## stepped H-covered Si(001)-(2×1) with SB steps of the nonrebonded type, reaction SiCl2(g) + H* → SiHCl2* (insertion in a surface bond) at a surface Si atom at a step's edge, A = 4.73 nm² per surface cell
transition-state theory on rev-vdW-DF2//r²SCAN+rVV10 results
remark: not checked against measurements
base-10 logarithm of the per-site rate (s⁻¹, per free site) of barrier crossing from the gas at 1 Torr and 400 °C: -1.0
base-10 logarithm of the per-site rate (s⁻¹, per free site) of barrier crossing from the gas at 1 Torr and 600 °C: -0.5
base-10 logarithm of the per-site rate (s⁻¹, per free site) of barrier crossing from the gas at 1 Torr and 800 °C: -0.1
base-10 logarithm of the per-site rate (s⁻¹, per free site) of barrier crossing from the gas at 1 Torr and 1000 °C: 0.2
log10[k(400 °C)/s⁻¹], starting from the adsorbed state: 6.9
log10[k(600 °C)/s⁻¹], starting from the adsorbed state: 8.1